Simulation summary

[PBE0-D3(BJ)] gaseous BF2(OH): d_min(B-F), central atom to ligand = 1.317 Å, largest B-F separation between central B and a ligand F = 1.327 Å, coordination bond length B-O, central atom to ligand = 1.346 Å, intrinsic atomic orbital partial charge on the central boron = 0.95 e, q(B) of the central atom from Bader analysis = 2.45 e